{"formula": "2H-GaAs", "xc": "bond-order (force field)", "lowest optical-branch frequency at the BZ center (negative for an imaginary mode) [1/cm]": 93.54}
{"formula": "α-Sn", "sg": "Fd-3m, #227", "xc": "GFN1-xTB (tight binding)", "VRH shear modulus G [GPa]": 17.01, "polycrystalline Young's modulus (Hill) [GPa]": 46.55, "elastic modulus C11 [GPa]": 74.83, "elastic modulus C12 [GPa]": 50.83, "elastic modulus C44 [GPa]": 21.49, "Poisson's ratio (Voigt–Reuss–Hill average)": 0.368, "experiment": "C11 69 GPa (gray tin, 300 K), C12 29.3 GPa (semiconducting form), C44 36.2 GPa (semiconducting form); Sn (I41/amd): shear modulus 20 GPa, Young's modulus 55 GPa (298 K); Sn (beta (white tin), I41/amd): Poisson's ratio 0.33"}
{"formula": "orthorhombic Al₃AsSb₂", "sg": "Imm2, #44", "case": "biaxial ε∥ = +2.4%, (001) plane", "xc": "DFT (LDA)", "lowest optical-branch frequency at the BZ center (negative for an imaginary mode) [1/cm]": 66.38}
{"formula": "TiWSi4", "sg": "F222", "xc": "LDA (VWN)", "electronic DOS in a window of about ±0.2 eV centered on the Fermi energy [states/eV per atom]": 0.333}